[PET-MAD-S 1.6+D3(BJ) (machine-learned potential)] MoSeTe in C2/m, atomically thin sheet, 1 layer: cleavage energy Ecl = 0.43 J/m^2
[r2SCAN+D3(BJ)] Bi3SbTe6 in Cm, atomically thin sheet, 2 layers: cleavage energy Ecl = 0.31 J/m^2
[rev-vdW-DF2] MoPI in P63mc, atomically thin sheet, 2 layers: cleavage energy Ecl = 1.01 J/m^2
[r2SCAN+D3(BJ)] CuI in P4/nmm, atomically thin sheet, 2 layers: cleavage energy Ecl = 0.30 J/m^2
[PET-MAD-S 1.6+D3(BJ) (machine-learned potential)] CdHgPCl in R3m, atomically thin sheet, 1 layer: cleavage energy Ecl = 0.29 J/m^2
[PBE+D3(BJ)] 6H-CdI2 in P-3m1, atomically thin sheet, 1 layer: cleavage energy Ecl = 0.22 J/m^2
[CHGNet 0.3.0+D3(BJ) (machine-learned potential)] GaS in R-3m, atomically thin sheet, 2 layers: cleavage energy Ecl = 0.40 J/m^2
[PBE+D3(BJ)] ordered GaTe0.5Se0.5 in Cm, atomically thin sheet, 2 layers: cleavage energy Ecl = 0.33 J/m^2